DD-PBE0 on HSE06 geometries run on monoclinic HfO2, silicon–lutetium complex (Si_Hf–Lu_Hf), charge 0, spin 1/2, about C1 symmetry, nucleus: Hf with 7 O at 2.02 to 2.27 Å, 2.12 Å from the atom with the most spin (remark: a lower, rearranged state exists; the isotropic part lacks core polarization) finished: isotropic hyperfine coupling constant of ¹⁷⁷Hf = -21.2 MHz, ¹⁷⁷Hf anisotropic hyperfine parameter b (A∥ = a + 2b) = 0.75 MHz
hybrid DFT (HSE06) run on ordered Hf0.5Zr0.5O2 (Pc, monoclinic), yttrium substitutional on hafnium (Y_Hf), polar orthorhombic phase, Hf and Zr in alternate (001) planes, charge +1, spin 1, about C1 symmetry, nucleus: Hf with 7 O at 2.01 to 2.20 Å, 2.2 Å from the atom with the most spin (remark: a lower, rearranged state exists; the defect's images may have set the spin's place; the isotropic part lacks core polarization) finished: isotropic hyperfine coupling constant of ¹⁷⁷Hf = -14.5 MHz, ¹⁷⁷Hf anisotropic hyperfine parameter b (A∥ = a + 2b) = -0.39 MHz
r2SCAN on HSE06 geometries run on hafnon (HfSiO4), fluorine–boron complex (F_O–B_Si), charge +1, spin 1/2, about Cs symmetry, nucleus: Hf with 8 O at 2.04 to 2.38 Å, 2.38 Å from the atom with the most spin (remark: the isotropic part lacks core polarization) finished: isotropic hyperfine coupling constant of ¹⁷⁷Hf = -7.72 MHz, ¹⁷⁷Hf anisotropic hyperfine parameter b (A∥ = a + 2b) = -0.49 MHz